According to r²SCAN, an O atom (bonded to 2 Ga and 1 Zn at 1.84 to 2.00 Å) in amorphous InGaZnO4 of low density (4.75 g/cm³) (defect-free, quenched sample 1) (remark: such values missed their lab check; a learned potential made the glass) has a quadrupole coupling C_Q of ¹⁷O of -4.53 MHz and a field-gradient asymmetry η of 0.76.